Computed values

| Formula | Symmetry | System | Method | Remark | Result |
|---|---|---|---|---|---|
| monoclinic hafnium dioxide | - | $\mathrm{Ir_{Hf}}$ | r2SCAN | - | distance from the Ir atom to its nearest neighbour, O (charge -5) 1.95 Å; displacement of the Ir atom from the lattice site (charge -5) 1.41 Å |
| ZB gallium(III) arsenide | - | $\mathrm{Cr_{Ga}}$, charge -1, spin 2, about Cs symmetry, nucleus: As with 3 Ga at 2.41 to 2.44 Å and 1 Cr at 2.48 Å, 2.48 Å from the atom with the most spin | r2SCAN on HSE06 geometries | - | quadrupole coupling eQVzz/h of ⁷⁵As -72.6 MHz; net spin on the atom (in its Voronoi cell) -0.067 electrons |
| vacancy-compensated Sr-doped HfO$_{2}$ (monoclinic, P21/c) with 6.25% Sr on cation sites and 3.12% vacancies on O sites | - | clamped to the polar phase's (111) plane at +2% biaxial strain, in its own lowest orientation, one quasi-random Hf30Sr2O62 cell | r2SCAN+rVV10 | - | mean in-plane stress (positive if tensile) -2.4 GPa |
| the reaction Al(CH3CH(CH2)CH3)3* → Al(CH3CH(CH2)CH3)2* + CH3CH(CH2)CH3* on Al-terminated θ-CuAl2(001) precovered with 1.6 dmap per nm² | - | 1.83 nm² cell, dmap: 1-dimethylamino-2-propoxide | harmonic transition-state theory on optB88-vdW//rev-vdW-DF2 | the same calculation in rev-vdW-DF2 missed its lab check on clean surfaces' barriers; the layer rearranges into a higher form than its reference, and a lower one may exist; an adsorbed state may be short-lived; it may split as it lands; the surface itself rearranges; may be too fast, as any rise to the separated fragments isn't counted | log10 of the forward rate constant in s⁻¹ (200 °C) 6.4; log10 of the forward rate constant in s⁻¹ (300 °C) 7.3; log10 of the forward rate constant in s⁻¹ (400 °C) 7.9 |
| reaction Al(CH3CH(CH2)CH3)(EtCp)* → Al(EtCp)* + CH3CH(CH2)CH3* on Al-terminated Ni2Al3(10-11) | - | - | harmonic transition-state theory on RPBE//rev-vdW-DF2 | an adsorbate's ring lies on the surface, and has nearly left its metal | log10 of the forward rate constant in s⁻¹ (200 °C) 6.6; log10 of the forward rate constant in s⁻¹ (300 °C) 7.7; log10 of the forward rate constant in s⁻¹ (400 °C) 8.4 |
| clean, distorted cubic TaN(100) surface | - | C atom (bonded to 2 H, N and C; one of 4 alike) of intact adsorbed Zr(NEtMe)4, coverage 0.65 per nm² | r2SCAN on r2SCAN+rVV10 geometries | the thin slab distorts; the surface is metastable, as it has a lower form | Bader charge of C (ground state) 0.34 e; range of the initial-state C 1s shifts over the like atoms (highest less lowest) 0.38 eV |
| a-InGaZnO (In:Ga:Zn = 2:1:3) | - | O atom (bonded to 1 In, 1 Ga and 1 Zn; 3.95 Å from the defect) at an O vacancy holding one H (charge -1; as H on metal; the missing O was bonded to 2 In and 2 Zn; nearest metals In at 2.2 Å, In at 2.3 Å, Zn at 2.4 Å, Ga at 2.9 Å and Zn at 3.0 Å) | LAK on r2SCAN geometries | such values missed their lab check; a learned potential made the glass; it may ionize in a larger cell; metals trap two of the electrons, and in HSE06 such forms are almost never as stable as charge +1 | quadrupole coupling C_Q of ¹⁷O 4.30 MHz |
| BAs | F-43m | in biaxial tension in (100), equal strains in the plane, free along its normal | r2SCAN | - | strain normal to the plane (at 12% biaxial strain) -6.0 %; strain normal to the plane (at 14% biaxial strain) -7.4 %; strain normal to the plane (at 16% biaxial strain) -8.8 %; strain normal to the plane (at 18% biaxial strain) -10.4 %; strain normal to the plane (at 20% biaxial strain) -12.1 %; strain normal to the plane (at 22% biaxial strain) -14.2 % |
| gas-phase protolysis Pt(CH3)(NH2)(cod) + NH3 → Pt(NH2)2(cod) + CH4 | - | cod: 1,5-cyclooctadiene | PW6B95-D3(BJ)//ωB97X-D3(BJ) | the same calculation in ωB97M-V missed its lab check on transition metals' reaction enthalpies | reaction enthalpy at 298 K -2.7 kJ/mol |
| one Mn atom on free-standing single-layer h-BN with one missing B atom, under 4% biaxial tensile strain | - | - | rev-vdW-DF2 on r2SCAN+rVV10 geometries | not checked against measurements; leaving the opening costs more | barrier to pass through the sheet from where it lands 0.24 eV |
| HF$_{2}$⁻ attack on a Si(GeH$_{3}$)(OH)$_{2}$-GeH$_{3}$ cluster representing SiGe with Si–Ge bond rupture in aqueous medium | - | 2 further explicit waters, etchant at 1 mol/L, associative path | LC-ωPBE-D3(BJ)/SMD//B3LYP-D4 | this method missed its lab check; ωB97M-V's barriers for Ge and SiGe are far above those from measured etch rates | Gibbs energy barrier at 25 °C (largest rise from the reactants or any minimum reached first) 58.9 kJ/mol; log10 of the Eyring rate per bond in s⁻¹ (25 °C, 1 mol/L of etchant) 2.5 |
| CH$_{2}$CC(ads) → CHCC(ads) + H(ads) on Al-terminated D023-ZrAl$_{3}$(110) | - | - | harmonic transition-state theory on r2SCAN+rVV10//rev-vdW-DF2 | the same calculation in rev-vdW-DF2 missed its lab check on barriers; a lower minimum than the products' lies just after the saddle | log10 of the backward rate constant in s⁻¹ (300 °C, per site at unit coverages) 2.3 |
| A-type lanthanum(III) oxide | - | $\mathrm{C_{La}}$, net spin 1 μB at charge 0 and 0 μB at charge -1, in a metastable form at charge 0 | HSE06 | it has rearranged away from the named sites; one charge is never the lowest (negative U) | mass-weighted displacement ΔQ between the charge states (0/-1) 5.91 amu^½ Å; largest displacement of an atom between the charge states (0/-1) 0.89 Å |
| antiferrodistortive strontium titanium oxide | - | $\mathrm{Rh_{Ti}}$, net spin 2 μB at charge +1 and 1 μB at charge 0 | DD-r2SCAN | depends on the cell's size; may include a distortion of the host itself; such values missed their lab check | emission width at 0 K (electron capture at charge +1) 0.54 eV |
| reaction Hf(cyclo[CCHCHCHCH])(Cp)* → Hf(Cp)* + cyclo[CCHCHCHCH]* on Si-terminated HfSi(210) (axes b < c < a) | - | - | harmonic transition-state theory on RPBE//rev-vdW-DF2 | - | log10 of the forward rate constant in s⁻¹ (200 °C) 4.5; log10 of the forward rate constant in s⁻¹ (300 °C) 5.9; log10 of the forward rate constant in s⁻¹ (400 °C) 6.9; log10 of the backward rate constant in s⁻¹ (300 °C, per site at unit coverages) 7.2 |
| cubic yttrium(III) oxide | - | $\mathrm{Hf_{Y}}$–$\mathrm{V_{O}}$ complex, charge 0, spin 1/2, on the Y site with 6 O at a mean 2.28 Å, about C1 symmetry, nucleus: Hf with 5 O at 2.06 to 2.23 Å, part of the defect, 4.1 Å from the atom with the most spin | DD-PBE0 on HSE06 geometries | hardly checked against measurements for such a metal; the isotropic part lacks core polarization | isotropic ¹⁷⁷Hf hyperfine coupling a 55.2 MHz; axial ¹⁷⁷Hf hyperfine coupling b (A∥ = a + 2b) 1.94 MHz |
| V_N+H near the h-BN/1L-WSe$_{2}$ interface | - | 1.9 Å into the h-BN from interface 1 | HSE06+D3(BJ) | one site in one model; includes a wider rearrangement of the stack; its depth differs with its charge; not checked against measurements | binding energy (positive if bound) relative to a free H atom (charge +1 before and after) 1.66 eV; binding energy (positive if bound) relative to a free H atom (charge 0 before and after) 3.97 eV; binding energy (positive if bound) relative to a free H atom (Fermi level at the VBM of monolayer WSe2) 2.30 eV; binding energy (positive if bound) relative to a free H atom (Fermi level at mid-gap of monolayer WSe2) 3.17 eV; binding energy (positive if bound) relative to a free H atom (Fermi level at the CBM of monolayer WSe2) 3.97 eV |
| NaCl-type MgO with 4 B on Mg sites and 2 vacant Mg sites in 16 formula units | - | lowest arrangement found, stress-free, space group Cm | LDA | not checked against measurements; the rock-salt cell is partly reconstructed | calculated band gap 4.40 eV |
| Al$_{3}$N$_{4}$Y | Cm | $\mathrm{Be_{Y}}$, an ordered alloy | r2SCAN | - | Bader charge of the Be atom (defect charge +1) 1.71 e; Bader charge of the Be atom (defect charge 0) 1.73 e; Bader charge of the Be atom (defect charge -1) 1.73 e |
| amorphous Ga-Zn-O with Ga:Zn = 1:2 | - | O vacancy holding one H (charge 0; as H on metal; the missing O was bonded to 3 Ga; nearest metals Ga at 1.7 Å, Ga at 1.9 Å, Ga at 2.3 Å, Zn at 3.4 Å and Zn at 3.7 Å) | HSE06 on r2SCAN geometries | not checked against measurements; a learned potential made the glass; it may ionize in a larger cell; this form is never the stable one in HSE06 | standard deviation of the whole ESR pattern from In, Ga and H hyperfine splittings 131.2 mT; standard deviation of the whole ESR pattern from In, Ga and H hyperfine splittings (without the nucleus that adds most) 10.3 mT; participation ratio of the spin (as a share of a cell of about 160 atoms) 0.029 |
| a-InGaZnO (In:Ga:Zn = 3:2:1) | - | Ga atom (bonded to 5 O; 3.08 Å from the defect) at interstitial H (charge +1; as a hydroxyl; nearest metals Ga at 2.4 Å, Zn at 2.5 Å, Ga at 2.8 Å, Zn at 2.9 Å and Ga at 3.1 Å) | r2SCAN | not checked against measurements; a learned potential made the glass; without the cell's charged background, about 0.2 eV higher per unit of positive charge; with the core hole its sign may differ | initial-state Ga 1s binding-energy shift (relative to its element's mean in the defect-free film) 0.31 eV; initial-state Ga 1s binding-energy shift (relative to the same atom without the defect) -0.16 eV |
| the reactant complex of the gas-phase protolysis Sc(Me-amd)3 + H2O2 → Sc(Me-amd)2(OOH) + HMe-amd | - | singlet; HMe-amd: N,N'-dimethylacetamidine, Me-amd: N,N'-dimethylacetamidinate | ωB97X-D3(BJ) | - | Sc-N distance (bond that the reaction breaks) 2.20 Å; Sc-N Mayer bond order (bond that the reaction breaks) 0.89; H-O distance (bond that the reaction breaks) 1.01 Å; H-O Mayer bond order (bond that the reaction breaks) 0.89; Sc-O distance (bond that the reaction forms) 2.35 Å; Sc-O Mayer bond order (bond that the reaction forms) 0.41 |
| near-interfacial V_O defect containing 2 added H atoms, a-Al$_{2}$O$_{3}$ on a-InGa$_{3}$Zn$_{2}$O$_{8}$ | - | 0.7 Å into the amorphous Al2O3 from interface 1 | HISS | one site in one model; includes a wider rearrangement of the stack; an unsure charge correction; a lower structure may be missing; the passivant doesn't stay bonded at the defect; a nearby site is lower; a lower state of another sort isn't counted; not checked against measurements | passivation reaction energy (negative if exothermic) exchanging atoms with H2 molecules (Fermi level at mid-gap of amorphous InGa3Zn2O8) -3.64 eV |
| Si-terminated bare CoSi$_{2}$(111) surface (outermost trilayer Si-Co-Si) | - | C atom (bonded to H, 2 C and Zr) of intact adsorbed ZrCp(NMe2)3, coverage 0.91 per nm² | RPBE ΔSCF on r2SCAN+rVV10 geometries | its lab check passed, but had no case like this; partly dissociated, with a bond stretched by over 18%; a charge-transfer final state, so the main line may lie higher | core-level C 1s binding energy (from the Fermi level, calibrated to one measured line) 283.94 eV |
| monoclinic ZrO2 | P21/c | As on O's site, on the O site with 4 Zr neighbours at a mean 2.21 Å, net spin 0 μB at charge +3 and 1 μB at charge +2, in a metastable form at charge +2 | HISS | it has rearranged away from the named sites; one charge is never the lowest (negative U); the host also self-traps holes; such values missed their lab check | vertical emission energy if radiative (hole capture at charge +2) 4.09 eV |
| hydroxyl-covered (0001) face of alpha-Al$_{2}$O$_{3}$ with 15.3 bridged OH groups/nm² | - | band of the bend of CH bonded to two C (the 6th highest in wavenumber of 9 such; one mode per cell) at the reacting site after the step O-H* + SiPh(OMe)3 → O-SiPh(OMe)2* + MeOH, 1.4 nm² cell | r2SCAN+rVV10 | not checked against measurements; the product may have lower forms | infrared intensity (per cell, field normal to the surface) 0.6 km/mol |
| amorphous In-Ga oxide (In:Ga = 1:2) | - | Ga atom (bonded to 5 O; 2.47 Å from the defect) at interstitial H (charge +1; as a hydroxyl; nearest metals Ga at 2.3 Å, Ga at 2.5 Å, Ga at 2.6 Å, In at 2.8 Å and In at 2.9 Å) | HSE06 on r2SCAN geometries | such values missed their lab check; a learned potential made the glass | quadrupole coupling C_Q of ⁷¹Ga -16.3 MHz |
| osmium (Os) | P6$_{3}$/mmc | N–vacancy complex, N next to 3 Os | RPBE on rescaled r2SCAN geometries | not checked against measurements | binding energy of interstitial N to the vacancy (positive if they attract, without zero-point energy) 2.09 eV; binding energy of interstitial N to the vacancy (positive if they attract, with zero-point energy from r2SCAN) 2.14 eV |
| ZB indium(III) phosphide | - | $\mathrm{La_{i}}$ diffusion, path: the lowest for long-range travel, charge +3 | r2SCAN | - | migration barrier 0.83 eV |
| (La, P) co-doped rutile TiO$_{2}$ with 1 La and 1 P on Ti sites in 16 formula units | - | lowest arrangement found, stress-free, space group P1, the ideal rutile cell's axes a ≤ b, single domain at 0 K and fixed strain | LDA | the same calculation in r2SCAN+rVV10 missed its lab check; the rutile cell is partly reconstructed; the rutile cell can't hold a distortion that may lower it; the cell is polar, so this may be a frozen ferroelectric's response; undoped rutile TiO2 comes out much too soft | lowest principal static permittivity 47.8; middle principal static permittivity 79.6; highest principal static permittivity 115 |
| the reaction Hf(HF)(NH)F3* → Hf(NH)F3* + HF* on Hf/N-terminated HfN(100) | - | - | rev-vdW-DF2 | freeing the products takes more than this barrier; a reactant or product has no intact minimum | Hf-F distance in the transition state (breaking bond) 3.66 Å; magnitude of the transition state's imaginary frequency (rigid slab) 41 cm-1; net Bader charge on the adsorbate in the transition state -1.13 e; zero-point correction to the forward barrier 0.00 eV |
| reaction Ru(Me-amd)2(CO)2* → Ru(Me-amd)(CO)2* + Me-amd* on Ru(0001) precovered with 5.0 H per nm² | - | 1.59 nm² cell, Me-amd: N,N'-dimethylacetamidinate | r2SCAN+rVV10//rev-vdW-DF2 | the same calculation in rev-vdW-DF2 missed its lab check on clean surfaces' barriers; the search may have missed a lower arrangement of the layer | activation barrier from the adsorbed reactant 0.42 eV; energy of the transition state relative to the gas-phase reactant -4.91 eV |